Computed values

pristine CoSi2(111) terminated by a complete Si–Co–Si triple layer, surface Co atom (bonded to 6 Si, and to N of the adsorbate; 0.5 Å below the adsorbate-free surface's top heavy atom; one of 2 alike) beside reacted NF3 (split into N (on Co and Si) and 3 × F (on Si)), coverage 0.91 per nm²; r²SCAN ΔSCF on r²SCAN+rVV10 geometries (remark: its lab check passed, but had no case like this; other products may be lower); Co 2p3/2 core-level shift with respect to the substrate line -0.37 eV; initial-state contribution to the substrate-referenced cobalt 2p3/2 binding-energy shift -0.16 eV; Co 2p3/2 core-level shift from the substrate line (final-state part only) -0.21 eV
Co(0001) (clean surface), surface Co atom (bonded to 9 Co, and to 2 C of the adsorbate; 0.2 Å above the adsorbate-free surface's top heavy atom) beside reacted AlEt3 (split into C4H10Al (on Co) and C2H5 (on Co)), coverage 1.19 per nm²; RPBE ΔSCF on r²SCAN+rVV10 geometries (remark: its lab check passed, but had no case like this; other products may be lower; about the mean of a spin-split line); Co 2p3/2 core-level shift with respect to the substrate line -0.12 eV